DFT results

ThCr2Si2-type SrCo2Si2 by HSE12s → calculated E_gap 0.00 eV
Mg2Ga3AlO8 (R3m), -1.5% biaxial strain in the (0001) plane by HSE06 → calculated E_gap 5.12 eV
B6As3PSb2 (P1) by r2SCAN → calculated E_gap 0.91 eV
Ir2InGe (P4/mmm) by WC → calculated E_gap 0.00 eV
Hf3AgCu2 (P4/mmm) by PBEsol → calculated E_gap 0.00 eV
Lu2BiSbO6 (R3), +0.5% biaxial strain in the (0001) plane by MS-B86bl (remark: doubtful) → calculated E_gap 3.45 eV
In5P4Sb (I-4) by PBEsol0 → calculated E_gap 1.56 eV
CsKAu2Se2 (Amm2) by GW (G0W0@r²SCAN) → calculated E_gap 3.14 eV